Simulation summary

Formula & System & Theory & Remark & Interaction energy (0.4 Å apart) [eV] & Interaction energy (0.45 Å apart) [eV] & Interaction energy (0.5 Å apart) [eV] & Interaction energy (0.6 Å apart) [eV] & Interaction energy (0.7 Å apart) [eV] & Interaction energy (0.8 Å apart) [eV] \\
\hline
single gas-phase pair of neutral Ti and I atoms & lowest electronic state found, relative to the separate atoms & scalar-relativistic CCSD(T) & not checked against measurements & 3598.2 & 2620.1 & 1944.0 & 1078.7 & 638.0 & 404.9 \\